| Compound | Symmetry | Case | Theory | Remark | Result | experimental value |
|---|---|---|---|---|---|---|
| Sc$_{2}$Zn | I4/mmm, No. 139 | (100) slab, 4.9 Å film | r2SCAN | - | electron work function 3.5 eV | - |
| La-438 | I4/mmm, No. 139 | Sb incorporated on the Ni sublattice (site 2 of 2), 1 in 6 | SCAN+rVV10 | - | density of electronic states g(E) within roughly 0.4 eV on either side of the Fermi level 0.117 states/eV per atom; spin polarization P close to the Fermi level -1.12 %; total spin moment per cell 4.119 Bohr magnetons; maximum atom-resolved spin moment 1.213 Bohr magnetons | - |
| Cs$_{4}$LiNi$_{5}$S$_{8}$ | Pm, No. 6 | close pair | HSE06 | - | calculated width of the largest electronic gap close to E$_{F}$ 2.044 eV; calculated HOMO-LUMO energy gap ΔE$_{HL}$ 0.000 eV | - |
| LiRaAgAs$_{2}$ | I$\bar{4}$m2, No. 119 | (100) slab, 6.9 Å film | HSE06 | doubtful: it includes the strain energy of another functional's geometry | surface energy per unit area 0.7 J/m² | - |
| FeIrB | Fdd2, No. 43 | neutral interstitial C atom, 24-atom cell, from the pure elements | MACE-MPA-0 (machine-learned potential) | - | formation energy E$_{f}$ 1.2 eV | - |
| YZr$_{2}$Ga$_{9}$ | P4/mmm, No. 123 | - | GAM | doubtful | density of electronic states g(E) within roughly 0.4 eV on either side of the Fermi level 0.392 states/eV per atom | - |
| MgHg$_{4}$SeTe$_{4}$ | Imm2, No. 44 | (100) slab, 6.8 Å film | r2SCAN | - | conduction band minimum below the vacuum level 4.0 eV | - |
| Ba$_{2}$PbF$_{6}$ | Immm, No. 71 | - | HSE06 | - | calculated E$_{gap}$ 6.3 eV | - |
| W$_{2}$Mo$_{3}$S$_{4}$Se$_{6}$ | Cm, No. 8 | - | HSE06+D3(BJ) | doubtful | effective mass of electrons 0.66 m_e | - |
| BaCa$_{2}$Mg$_{2}$Sn$_{2}$ | R$\bar{3}$m, No. 166 | Zn incorporated on the Mg sublattice, 1 in 8 | r²SCAN+rVV10+SOC | doubtful: it includes the strain energy of another functional's geometry | ΔE$_{sub}$ 0.0 eV | - |
| CoC$_{4}$N$_{2}$H$_{4}$Cl$_{2}$ | - | neutral C vacancy in a sheet, 26-atom cell, from the pure elements | SevenNet-0 (machine-learned potential) | - | formation energy E$_{f}$ 1.9 eV | - |
| CdHgZnSe3 | P3m1 | neutral Hg vacancy (site 1 of 2), 36-atom cell, from the pure elements | PET-MAD-S 1.6 (machine-learned potential) | - | formation energy E$_{f}$ 2.0 eV | - |
| Y$_{4}$Pd$_{3}$Cu | Pmm2, No. 25 | La incorporated on the Y sublattice (next to 7 Pd), 1 in 16 | r2SCAN | - | ΔE$_{sub}$ 0.3 eV | - |
| Ti$_{5}$Si | Cmmm, No. 65 | (100) slab, 5.9 Å film | r2SCAN | - | average nearest-neighbor distance ⟨d$_{NN}$⟩ 2.677 Å; vertical distance between the film's topmost and bottommost nuclei 3.905 Å; minimum nearest-neighbour distance 2.637 Å | - |
| TiS3 | P21/m | Mn substituting for S (site 1 of 3), 1 in 24 | DD-PBE0 | - | calculated HOMO-LUMO energy gap ΔE$_{HL}$ 0.297 eV; total spin moment per cell 3 Bohr magnetons; maximum atom-resolved spin moment 3.898 Bohr magnetons | - |
| GaAlAsSb | Pmm2, No. 25 | (010) slab, 6.3 Å film | r2SCAN | - | conduction band minimum below the vacuum level 4.8 eV | - |
| TaMn$_{2}$B$_{4}$ | Immm, No. 71 | (010) slab, 7.8 Å film | LDA | doubtful: it includes the strain energy of another functional's geometry | surface energy per unit area 4.2 J/m² | - |
| Mg2SiO4 | Fddd | - | HISS | - | calculated E$_{gap}$ 7.1 eV | Mg2SiO4 (forsterite, Pnma): band gap = 8.7 eV (300 K, normal-incidence specular reflectance) |
| Ag$_{2}$CdSiS$_{3}$Te | Cm, No. 8 | (010) slab, 11.8 Å film | r2SCAN | - | surface energy per unit area 0.4 J/m² | - |
| CdClI | P21/m | sheet, 1 layer | HSE06+D3 | - | conduction band minimum below the vacuum level 3.2 eV | - |
| YCuAs2 | I4/mmm | (100) surface, 3.9 Å film | GAM | - | electron work function 3.9 eV | - |
| Zr$_{2}$TaGe$_{6}$ | C222, No. 21 | (001) slab, 6.9 Å film | r2SCAN | - | electron work function 3.8 eV | - |
| Cs$_{2}$CaMnF$_{6}$ | Fm$\bar{3}$m, No. 225 | Cl incorporated on the F sublattice, 1 in 18 | HSE06 | - | ΔE$_{sub}$ 2.5 eV | - |
| zirconium titanate | I4$_{1}$md, No. 109 | (110) slab, 9.4 Å film | r²SCAN+rVV10 | - | valence band maximum below the vacuum level 7.7 eV | - |
| Nb4MoCN4 | P3m1 | neutral Nb vacancy (site 1 of 4), 40-atom cell, from the pure elements | HSE06 | doubtful: it includes the strain energy of another functional's geometry | formation energy E$_{f}$ 4.9 eV | - |
| Ti$_{11}$PdIr$_{4}$ | Immm, No. 71 | close pair | PBEsol | - | density of electronic states g(E) within roughly 0.4 eV on either side of the Fermi level 1.208 states/eV per atom; E(pair) − E(isolated defects) 0.834 eV | - |
| Pt2Te3 | R-3m | - | WC | - | density of electronic states g(E) within roughly 0.4 eV on either side of the Fermi level 0.342 states/eV per atom | - |
| Pd$_{8}$Te | I4/mmm, No. 139 | - | PBEsol | - | lowest ω$_{opt}$(Γ) (< 0 if imaginary) 78.93 cm^-1 | - |
| Nb$_{4}$Ru$_{4}$CN$_{3}$ | I4mm, No. 107 | - | r2SCAN | - | polycrystalline transverse sound velocity 4.143 km s⁻¹; Debye temperature from elastic constants 598.8 K | - |
| La$_{2}$FeCoCGe$_{2}$ | Cm, No. 8 | (010) slab, 6.0 Å film | HSE06 | - | density of electronic states g(E) within roughly 0.2 eV on either side of the Fermi level 0.509 states/eV per atom | - |
| WPd$_{12}$Sn$_{3}$ | P4/mmm, No. 123 | neutral Pd vacancy (site 5 of 5), 32-atom cell | r2SCAN | - | mean outward relaxation of the nearest neighbours around the defect -0.032 Å; max. displacement of host atoms 0.071 Å | - |
| Co$_{2}$Pt$_{3}$Ni | P$\bar{3}$m1, No. 164 | (0001) slab, 12.9 Å film | r2SCAN | - | density of electronic states g(E) within roughly 0.2 eV on either side of the Fermi level 0.889 states/eV per atom; maximum atom-resolved spin moment 2.138 Bohr magnetons | - |